DFT-r2SCAN predicts that zinc-blende indium(III) phosphide (F-43m) has a conduction-band effective mass of 0.08 m₀. Experiment gives it an electron mass of 0.077 m_e (zincblende, 300 K). r²SCAN+rVV10 gives SnICl (Pmn21) a static dielectric constant of 36. isotropic Eliashberg theory in r²SCAN gives Au2PtNiBa4 (Pmm2) a r2SCAN-based critical temperature within the isotropic Migdal–Eliashberg formalism of 0.0 K. anisotropic Eliashberg theory in PBEsol predicts that AuLiGe (F-43m) has a critical temperature within the anisotropic Migdal–Eliashberg formalism of 2.1 K. DFT-HSE06 predicts that Zn2RbAsTe (P4/mmm) has an E_form of -0.6 eV/atom. DFT-HSE06 predicts that ThZnN2 (P63/mmc) has a calculated minimum direct band gap of 2.71 eV. DFT-r2SCAN predicts that CaPdSn (Pnma) has a solar absorptivity of a planar surface of 42 %, a −Re(ε)/Im(ε) at a wavelength of 633 nm of 0.18, an optical reflectance for 633 nm light of 53 % and a daylight transmittance at a film thickness of 10 nm of 37 %. DFT-PBEsol predicts that RbNbO3 (rubidium niobate) (R3m) has an E_form of -2.5 eV/atom. r²SCAN+rVV10 predicts that Sn2Pb3Cs (P-3m1) has an E_form of -0.1 eV/atom. DFT-r2SCAN predicts that W2Sr3O9 (C2/c) has a net magnetic moment μ of 0.0 μB/atom. r²SCAN+rVV10 gives SCl6 (sulfur hexachloride) (R-3) a density ρ of 2.48 g/cm^3, an E_compound − E_competing phases of 209 meV atom⁻¹ and an atomization energy per atom of 1.66 eV/atom. r²SCAN+rVV10 predicts that SrI2 (Pnma) has a maximum Brillouin figure of merit n⁷p²/(ρv) of 638.9 10⁻⁹ m² s/kg, a mean refractive index change per unit pressure of 39.30 10⁻³ per GPa, a stress-optical constant C_max of 19 per TPa and a maximum acousto-optic figure of merit M2 for longitudinal waves of 60.48 10⁻¹⁵ s³/kg. DFT-r2SCAN gives KBiF6 (P42/mcm) an E_form of -2.4 eV/atom. PBEsol with the coupling to phonons predicts that MnP-type tungsten phosphide has a Sommerfeld constant γ of 2.71 mJ/(mol K²). DD-r²SCANH with spin-orbit coupling predicts that Hg2CaCl6 (C2/m) has an excess of the smallest direct bandgap over the fundamental bandgap at the DD-r2SCANH level of 0.00 eV. r²SCAN+rVV10 predicts that RuMgY2Cl (P4/nmm) has an E_form of -0.9 eV/atom.